DFT results

CsSnIClBr (space group Pmmm), 3 + 3 superlattice | GGA-PBEsol (remark: doubtful: the k-mesh, or the interpolation on it, may be too coarse) | cell volume per atom: 39.4 Å³ per atom
iron cobalt nickel boride Fe₂CoNiB₄ (space group Pm), SL with (m, n) = (2, 2) | GGA-PBEsol | calculated band-gap energy: 0.00 eV
In3NPAs (space group P3m1) | GGA-PBEsol | cell volume per atom: 23.1 Å³ per atom
Ag-Au-Pd-Sn compound AgAuPdSn (space group Pmn2₁) | GGA-PBEsol | cell volume per atom: 17.3 Å³ per atom
cesium rubidium copper sulfide CsRbCu₂S₄ (space group C2/m), SL with (m, n) = (2, 2) | GGA-PBEsol (remark: doubtful) | harmonic mean of the directional hole effective masses: 3.123 m₀
SiGe (space group I-4m2), 3 + 3 superlattice | GFN1-xTB (tight binding) | calculated band-gap energy: 0.29 eV [measured: Si0.5Ge0.5 (alloy, amorphous): optical gap 1.43 eV (film, hydrogenated a-Si,Ge:H, about 50 at.% Ge, magnetron sputtered, Tauc plot)]
CuGaO2 (space group P3m1) | MACE-MPA-0 (machine-learned potential) | VRH shear modulus G: 15.88 GPa | VRH-averaged elastic modulus E: 41.98 GPa | elastic constant C11: 100.8 GPa | elastic constant C12: 55.99 GPa | elastic constant C13: 15.14 GPa | elastic constant C33: 39.22 GPa
Mo-Ir compound Mo₃Ir (space group Pm3̄n) | GGA-PBE | calculated density: 12.82 g/cm^3 | average nearest-neighbour interatomic distance: 2.569 angstrom | cell parameter a: 4.991 angstrom | mean nearest-neighbour (NN) distance of iridium for a coordination number of 12: 2.790 angstrom [measured: a = 4.972 Å (Cr3Si type)]
CsRbCa2Y2Te6 (space group Amm2), 1 + 1 superlattice | MACE-MPA-0 (machine-learned potential) | VRH shear modulus G: 7.94 GPa | VRH-averaged elastic modulus E: 20.40 GPa | maximum phonon frequency at Γ (simulation cell): 227.5 cm⁻¹ | νH: 0.285 | longitudinal sound speed in the polycrystalline material: 2.501 km s⁻¹ | transverse acoustic velocity vT in polycrystalline form: 1.371 km s⁻¹
Fe-Ru-Co-Ni compound FeRuCo₂Ni₂ (space group Pc), SL with (m, n) = (2, 2) | MACE-MPA-0 (machine-learned potential) | B0: 188 GPa
Li2TaNbO6 (space group R3), 1 + 1 superlattice | PET-OMat-S+D3(BJ) (machine-learned potential) | cell volume per atom: 10.6 Å³ per atom
Cd₃STe₂ (space group Imm2) | GGA-PBEsol | cell volume per atom: 30.8 Å³ per atom
Cr2Se2Te, sheet | HSE | calculated band-gap energy: 0.53 eV
GePbSiSn (space group P4̄m2), SL with (m, n) = (4, 4) | GGA-PBEsol | ΔEf: 0.22 eV per atom
Ge2SnSiO8 (space group P1), 2 + 2 superlattice | MACE-MPA-0 (machine-learned potential) | cell volume per atom: 17.2 Å³ per atom
ZrAsBr, sheet, two layers, turned 180°, As over As | HSE06@PBE | calculated band-gap energy: 1.49 eV
MgSc2O4 (space group I4/mmm) | GGA-PBEsol | conduction-band effective mass: 0.80 m₀
scandium aluminum gallium nitride Sc₂AlGaN₄ (space group P3m1), SL with (m, n) = (1, 1) | PET-OMAD-S (machine-learned potential) | ΔEf: -1.34 eV per atom
MoSe₂Te₂V (space group P3m1) | r²SCAN | calculated band-gap energy: 0.00 eV
Ce₂I₂Te, freestanding sheet, bilayer, parallel stacking, I over Ce | PBE+D3(BJ) | cell parameter a: 4.350 angstrom | average nearest-neighbour interatomic distance: 3.145 angstrom | separation of the outermost nuclei along the surface normal: 18.63 angstrom | centre-to-centre interlayer spacing: 10.96 angstrom
lead hafnate (space group P4mm) | SevenNet-l3i5+D3(BJ) (machine-learned potential) | ΔEf: -2.63 eV per atom
SnSeTe, sheet | LDA (VWN) | density of states within about 0.2 eV of the Fermi energy: 0.434 states/eV per atom
GaS, sheet, two layers, parallel, S over S | DFT-LDA | electron affinity χ: 4.08 eV
iron(II) bromide, freestanding sheet | GGA-PBE | calculated band-gap energy: 0.00 eV
BiS₄SbSn, freestanding sheet, bilayer, parallel stacking, S over Sb | PBE0@PBE (remark: doubtful) | electron affinity χ: 4.77 eV
Cr₂S₂Se, freestanding sheet, double layer, interlayer rotation 180°, S at the Cr top site | DFT-LDA | work function φ: 5.22 eV
titanium platinum germanide TiPtGe₂ (space group Pmn2₁) | optB88-vdW | density of states within about 0.4 eV of the Fermi energy: 0.500 states/eV per atom
SSeSn, freestanding sheet, bilayer, 0° twist, S atop S | PBE+D3(BJ) | cell parameter a: 3.744 angstrom | average nearest-neighbour interatomic distance: 2.639 angstrom | separation of the outermost nuclei along the surface normal: 8.993 angstrom | centre-to-centre interlayer spacing: 5.917 angstrom
PbSnSTe (space group P4/mmm) | DFT-LDA | ΔEf: -0.33 eV per atom
W-Co-Al compound WCo₂Al (space group P4/mmm) | GGA-PBE | cell volume per atom: 12.7 Å³ per atom
Al2SbAs (space group P-4m2), 1 + 1 superlattice | RPBE+D3(BJ) | harmonic mean of the directional hole effective masses: 0.186 m₀
OSZr₂ (space group P6̄m2) | MACE-MPA-0+D3(BJ) (machine-learned potential) | ΔEf: -1.94 eV per atom